Crystal & Symmetry & Method & E$_{form}$ [eV per atom] \\
\hline
V8N & P42/mnm & r2SCAN meta-GGA & -0.39 \\